Cs1 Nb8 O16 Sr3 (P2_1/m)
functional: r2SCAN
total magnetic moment per atom: 0.0 μB/atom

Al1 F1 O4 Sr3 (I4/mcm)
functional: G0W0@r2SCAN
calculated QP gap at the G0W0 level: 7.11 eV

monoclinic Ga2S3 (Cc), (100) surface
functional: r2SCAN
remark: may be polar
surface energy σ: 0.6 J/m²

N3 S2 Sc6 Tl2 (P-3m1)
functional: r2SCAN
weighted surface energy of the Wulff shape: 0.98 J/m²
area fraction of the dominant facet family in the Wulff shape: 39 %
flatness of the Wulff construction: 1.47
degree of elongation of the equilibrium particle shape: 1
Wulff crystal sphericity: 0.87
ΔE_f (5 nm particle): -1.527 eV/atom

Ag4 Au1 Ga3 O32 S8 (P-1)
functional: r2SCAN
calculated min. direct gap: 0.85 eV

BaLa4Au4 (Immm)
functional: r2SCAN
shear modulus G: 14 GPa
E: 38 GPa

Lu2O2S (lutetium oxysulphide) (P6_3/mmc)
functional: r2SCAN
total magnetic moment per atom: 0.0 μB/atom

Ga4Sb3As (I-42m)
functional: r2SCAN+rVV10
calculated E_gap: 0.5 eV
experiment: GaAs0.25Sb0.75 (alloy, F-43m): band gap 0.68 eV (polycrystal, 300 K, optical)

Ga5 Na1 S8 (Cmc2_1)
functional: r2SCAN+rVV10
ρ_calc: 3.38 g cm⁻³
decomposition energy ΔE_d (compound minus competing phases): 21 meV per atom
cohesive energy (E_coh): 3.82 eV/atom

Cd6(OH)S5Cl (P21/m), (001) surface
functional: r2SCAN+rVV10
ionization potential (semilocal DFT): 7.17 eV
semilocal electron affinity χ = E_vac − E_C: 5.50 eV

Gd4 O12 Si3 (I-43d)
functional: HSE06
remark: the magnetic order is undecided
largest local moment: 6.86 μB
magnetic polarization J: 0.32 T
energy gain of the FM state over the most stable alternative spin configuration: 0.0 meV per magnetic atom

BaSc3Ru2Ge (P4/nmm)
functional: r2SCAN
total magnetic moment per atom: 0.0 μB/atom

PbNiO2 (Imma)
functional: r2SCAN
calculated E_gap: 0.0 eV

Au15 Cu2 In2 Nb1(21-1) (C2/m)
functional: r2SCAN
surface energy σ: 1.0 J/m²

Y2Te3 (diyttrium tritelluride) (Ia-3)
functional: HSE06
calculated E_gap: 1.8 eV

Fe1 K3 Na1 O8 W1 (P3m1)
functional: r2SCAN+U
volume: 16 Å³/atom